{"formula": "gaseous AlHF", "case": "name: fluorohydridoaluminium", "xc": "binary-encounter-Bethe (BEB) theory on Hartree-Fock orbitals with an ωB97M-V threshold", "remark": "this method missed its lab check", "peak total electron-impact ionisation cross-section [Å²]": 4.36}
{"formula": "gaseous InHMe", "case": "name: hydrido(methyl)indium", "xc": "binary-encounter-Bethe (BEB) theory on G0W0 levels//ωB97X-D3(BJ)", "remark": "this method missed its lab check", "peak total electron-impact ionisation cross-section [Å²]": 8.63}
{"formula": "gaseous Ge(SH)", "case": "name: (sulfanyl)germanium", "xc": "binary-encounter-Bethe (BEB) theory on G0W0 levels//ωB97X-D3(BJ)", "remark": "this method missed its lab check", "peak total electron-impact ionisation cross-section [Å²]": 8.77}
{"formula": "gaseous GeMe3(OPh)", "case": "name: trimethyl(phenoxy)germane", "xc": "binary-encounter-Bethe (BEB) theory on Hartree-Fock orbitals with an ωB97M-V threshold", "remark": "this method missed its lab check", "peak total electron-impact ionisation cross-section [Å²]": 25.4}
{"formula": "gaseous SnMe3(OiPr)", "case": "name: isopropoxotrimethyltin", "xc": "binary-encounter-Bethe (BEB) theory on Hartree-Fock orbitals with an ωB97M-V threshold", "remark": "this method missed its lab check", "peak total electron-impact ionisation cross-section [Å²]": 22.0}
{"formula": "gaseous RuBr", "case": "name: ruthenium monobromide", "xc": "binary-encounter-Bethe (BEB) theory on G0W0 levels//ωB97X-D3(BJ)", "remark": "not checked against measurements", "peak total electron-impact ionisation cross-section [Å²]": 11.9, "electron kinetic energy at the ionisation cross-section peak (E_peak) [eV]": 63}
{"formula": "gaseous RuI(CO)", "case": "name: carbonyliodoruthenium", "xc": "binary-encounter-Bethe (BEB) theory on G0W0 levels//ωB97X-D3(BJ)", "remark": "not checked against measurements; a ground state's spin is unsure", "peak total electron-impact ionisation cross-section [Å²]": 14.5, "electron kinetic energy at the ionisation cross-section peak (E_peak) [eV]": 66}
{"formula": "gaseous TaO(OH)", "case": "name: hydroxooxotantalum", "xc": "binary-encounter-Bethe (BEB) theory on G0W0 levels//ωB97X-D3(BJ)", "remark": "not checked against measurements; spin-contaminated", "peak total electron-impact ionisation cross-section [Å²]": 8.99, "electron kinetic energy at the ionisation cross-section peak (E_peak) [eV]": 74}
{"formula": "gaseous RhCp(CO)2", "case": "name: dicarbonyl(cyclopentadienyl)rhodium", "xc": "binary-encounter-Bethe (BEB) theory on G0W0 levels//ωB97X-D3(BJ)", "remark": "not checked against measurements", "peak total electron-impact ionisation cross-section [Å²]": 24.1, "electron kinetic energy at the ionisation cross-section peak (E_peak) [eV]": 79}
{"formula": "gaseous LuH2", "case": "name: lutetium dihydride", "xc": "binary-encounter-Bethe (BEB) theory on G0W0 levels//ωB97X-D3(BJ)", "remark": "not checked against measurements", "peak total electron-impact ionisation cross-section [Å²]": 6.46, "electron kinetic energy at the ionisation cross-section peak (E_peak) [eV]": 63}
{"formula": "gaseous V(NH2)2", "case": "name: diamidovanadium", "xc": "binary-encounter-Bethe (BEB) theory on G0W0 levels//ωB97X-D3(BJ)", "remark": "not checked against measurements", "peak total electron-impact ionisation cross-section [Å²]": 10.8, "electron kinetic energy at the ionisation cross-section peak (E_peak) [eV]": 76}
{"formula": "gaseous As(tBu)", "case": "name: (tert-butyl)arsenic", "xc": "binary-encounter-Bethe (BEB) theory on Hartree-Fock orbitals with an ωB97M-V threshold", "remark": "this method missed its lab check", "peak total electron-impact ionisation cross-section [Å²]": 14.9}
{"formula": "gaseous PtMe3(NH2)", "case": "name: amidotrimethylplatinum", "xc": "binary-encounter-Bethe (BEB) theory on G0W0 levels//ωB97X-D3(BJ)", "remark": "not checked against measurements", "peak total electron-impact ionisation cross-section [Å²]": 20.8, "electron kinetic energy at the ionisation cross-section peak (E_peak) [eV]": 72}
{"formula": "gaseous HfCl2Br2", "case": "name: dibromodichlorohafnium", "xc": "binary-encounter-Bethe (BEB) theory on G0W0 levels//ωB97X-D3(BJ)", "remark": "not checked against measurements", "peak total electron-impact ionisation cross-section [Å²]": 18.8, "electron kinetic energy at the ionisation cross-section peak (E_peak) [eV]": 66}
{"formula": "gaseous RhMeCl2", "case": "name: dichloro(methyl)rhodium", "xc": "binary-encounter-Bethe (BEB) theory on G0W0 levels//ωB97X-D3(BJ)", "remark": "not checked against measurements; a ground state's spin is unsure", "peak total electron-impact ionisation cross-section [Å²]": 15.8, "electron kinetic energy at the ionisation cross-section peak (E_peak) [eV]": 73}
{"formula": "gaseous Si(NMe2)(OMe)", "case": "name: (dimethylamido)(methoxo)silicon", "xc": "binary-encounter-Bethe (BEB) theory on Hartree-Fock orbitals with an ωB97M-V threshold", "remark": "this method missed its lab check", "peak total electron-impact ionisation cross-section [Å²]": 15.0}
{"formula": "gaseous SiF(OEt)", "case": "name: ethoxofluorosilicon", "xc": "binary-encounter-Bethe (BEB) theory on G0W0 levels//ωB97X-D3(BJ)", "remark": "this method missed its lab check", "peak total electron-impact ionisation cross-section [Å²]": 11.3}
{"formula": "gaseous ZnCl(NH2)", "case": "name: amidochlorozinc", "xc": "binary-encounter-Bethe (BEB) theory on G0W0 levels//ωB97X-D3(BJ)", "remark": "this method missed its lab check", "peak total electron-impact ionisation cross-section [Å²]": 8.99}
{"formula": "gaseous Si(O)MeCl", "case": "name: chloro(methyl)oxosilicon", "xc": "binary-encounter-Bethe (BEB) theory on Hartree-Fock orbitals with an ωB97M-V threshold", "remark": "this method missed its lab check", "peak total electron-impact ionisation cross-section [Å²]": 9.71}
{"formula": "gaseous BaF2", "case": "name: barium difluoride", "xc": "binary-encounter-Bethe (BEB) theory on G0W0 levels//ωB97X-D3(BJ)", "remark": "this method missed its lab check; too low, as an outer core shell is left out", "peak total electron-impact ionisation cross-section [Å²]": 6.40}
{"formula": "gaseous SiMeF2", "case": "name: difluoro(methyl)silicon", "xc": "binary-encounter-Bethe (BEB) theory on Hartree-Fock orbitals with an ωB97M-V threshold", "remark": "this method missed its lab check", "peak total electron-impact ionisation cross-section [Å²]": 7.13}
{"formula": "gaseous HfCp", "case": "name: (cyclopentadienyl)hafnium", "xc": "binary-encounter-Bethe (BEB) theory on G0W0 levels//ωB97X-D3(BJ)", "remark": "not checked against measurements", "peak total electron-impact ionisation cross-section [Å²]": 18.9, "electron kinetic energy at the ionisation cross-section peak (E_peak) [eV]": 60}
{"formula": "gaseous SnH2(C2H4)", "case": "name: (ethylene)dihydridotin", "xc": "binary-encounter-Bethe (BEB) theory on Hartree-Fock orbitals with an ωB97M-V threshold", "remark": "this method missed its lab check", "peak total electron-impact ionisation cross-section [Å²]": 10.7}
{"formula": "gaseous In(allyl)3", "case": "name: tris(allyl)indium", "xc": "binary-encounter-Bethe (BEB) theory on Hartree-Fock orbitals with an ωB97M-V threshold", "remark": "this method missed its lab check", "peak total electron-impact ionisation cross-section [Å²]": 26.8}